Crystal, Symmetry, Case, Theory, Remark, Result
ordered Hf0.5Zr0.5O2, Pc, "defect pair of a substitutional N impurity at the O site and a substitutional Ti impurity at the Hf site, polar orthorhombic phase, Hf and Zr in alternate (001) planes, charge 0, spin 1/2, on the O site with 2 Hf and 1 Zr at a mean 2.11 Å, about C1 symmetry, nucleus: Hf with 6 O at 2.03 to 2.27 Å and 1 N at 2.26 Å, 2.26 Å from the atom with the most spin", HSE06, this charge is never the stable one, spin density integrated over the atom's Voronoi cell -0.006 electrons; Nd↑ − Nd↓ in the atom's PAW sphere -0.008 electrons
monoclinic HfO2, P21/c, "Ba on Hf's site next to interstitial Cu, charge 0, spin 1/2, about C1 symmetry, nucleus: Hf with 7 O at 2.06 to 2.22 Å and 1 Cu at 2.55 Å, 2.55 Å from the atom with the most spin", DD-PBE0 on HSE06 geometries, -, spin density integrated over the atom's Voronoi cell -0.005 electrons
gallium phosphide, -, "defect pair of a substitutional Mg impurity at the Ga site and a substitutional O impurity at the P site, charge -1, spin 1/2, about Cs symmetry, nucleus: Ga with 3 P at 2.36 to 2.38 Å, with the most spin", PBEsol on HSE06 geometries, -, spin density integrated over the atom's Voronoi cell 0.344 electrons
4H-SiC, P63mc, "Si on C's site next to Si on C's site, 4H polytype, charge +1, spin 1/2, on the hexagonal site of C and the hexagonal site of C, about Cs symmetry, nucleus: Si with 2 C at 1.81 Å and 2 Si at 2.17 Å, 2.17 Å from the atom with the most spin", PBEsol on HSE06 geometries, -, spin density integrated over the atom's Voronoi cell 0.118 electrons
rutile SnO2, P42/mnm, "Mn on Sn's site, charge -1, spin 2, about C2h symmetry, nucleus: Sn with 6 O at 2.00 to 2.08 Å, 3.71 Å from the atom with the most spin, mean of 2 alike", HSE06, -, spin density integrated over the atom's Voronoi cell 0.003 electrons; net s-electron spin within the atom's projector augmented-wave sphere 0.002 electrons; p contribution to the site's PAW-sphere spin magnetisation 0.002 electrons; Nd↑ − Nd↓ in the atom's PAW sphere 0.001 electrons
rutile TiO2, P42/mnm, "Tc on Ti's site, charge -1, spin 1, about D2h symmetry, nucleus: Ti with 6 O at 1.86 to 2.05 Å, 2.84 Å from the atom with the most spin, mean of 2 alike", PBEsol on HSE06 geometries, -, spin density integrated over the atom's Voronoi cell -0.025 electrons
diamond cubic Si, Fd-3m, "Se on Si's site next to interstitial F, charge 0, spin 1/2, about Cs symmetry, nucleus: Si with 4 Si at 2.36 to 2.37 Å, 5.83 Å from the atom with the most spin, mean of 6 alike", HSE06, probably depends on the cell's size; sensitive to the k-mesh, spin density integrated over the atom's Voronoi cell 0.006 electrons; net s-electron spin within the atom's projector augmented-wave sphere 0.002 electrons; p contribution to the site's PAW-sphere spin magnetisation 0.001 electrons
diamond-cubic Ge, Fd-3m, "Ga on Ge's site next to a vacancy of Ge, at the measured lattice, charge 0, spin 1/2, about Cs symmetry, nucleus: Ge with 4 Ge at 2.45 to 2.46 Å, 4.15 Å from the atom with the most spin, mean of 2 alike", r2SCAN on HSE06 geometries, sensitive to the k-mesh, spin density integrated over the atom's Voronoi cell 0.034 electrons
monoclinic ZrO2, P21/c, "Nb on Zr's site next to Sc on Zr's site, charge -1, spin 1/2, about C1 symmetry, nucleus: Zr with 7 O at 2.06 to 2.27 Å, 3.32 Å from the atom with the most spin", HSE06, -, spin density integrated over the atom's Voronoi cell 0.000 electrons; net s-electron spin within the atom's projector augmented-wave sphere 0.001 electrons
gallium arsenide, -, "defect pair of Ga on the As site and an As vacancy defect, charge 0, spin 1/2, about C1 symmetry, nucleus: Ga with 3 As at 2.47 to 2.50 Å and 1 Ga at 2.58 Å, 2.58 Å from the atom with the most spin", PBEsol on HSE06 geometries, -, spin density integrated over the atom's Voronoi cell 0.101 electrons
quartz (silica), P3_221, "defect pair of a substitutional S impurity at the O site and a Si vacancy defect, charge -1, spin 1/2, about C1 symmetry, nucleus: Si with 4 O at 1.58 to 1.65 Å, 3.23 Å from the atom with the most spin", DD-PBE0 on HSE06 geometries, this charge is never the stable one, spin density integrated over the atom's Voronoi cell 0.008 electrons
hexagonal lanthana, P-3m1, "defect pair of a substitutional Al impurity at the La site and an interstitial H atom, charge 0, spin 1/2, about C1 symmetry, nucleus: La with 7 O at 2.33 to 2.75 Å, 3.86 Å from the atom with the most spin", PBEsol on HSE06 geometries, this charge is never the stable one; the cell is far too small for this state, spin density integrated over the atom's Voronoi cell 0.008 electrons
zincblende Si0.5Ge0.5, -, "substitutional Co impurity at the Si site, an ordered alloy, charge -1, spin 1, about Cs symmetry, nucleus: Si with 4 Ge at 2.41 to 2.42 Å, 3.85 Å from the atom with the most spin, mean of 2 alike", DD-PBE0 on HSE06 geometries, -, spin density integrated over the atom's Voronoi cell -0.011 electrons
aluminum nitride, -, "defect pair of a substitutional Sc impurity at the Al site and a N vacancy defect, charge 0, spin 1/2, about Cs symmetry, nucleus: Al with 4 N at 1.86 to 1.90 Å, 3.26 Å from the atom with the most spin, mean of 2 alike", HSE06, -, spin density integrated over the atom's Voronoi cell 0.002 electrons; net s-electron spin within the atom's projector augmented-wave sphere 0.001 electrons; p contribution to the site's PAW-sphere spin magnetisation 0.001 electrons
sapphire (aluminum oxide), -, "defect pair of a substitutional Y impurity at the Al site and an O interstitial, charge +1, spin 1/2, about C1 symmetry, nucleus: Y with 10 O at 2.02 to 3.05 Å, part of the defect, 2.45 Å from the atom with the most spin", HSE06, -, spin density integrated over the atom's Voronoi cell -0.005 electrons; net s-electron spin within the atom's projector augmented-wave sphere -0.001 electrons; p contribution to the site's PAW-sphere spin magnetisation -0.005 electrons; Nd↑ − Nd↓ in the atom's PAW sphere -0.008 electrons; Nf↑ − Nf↓ in the atom's PAW sphere 0.002 electrons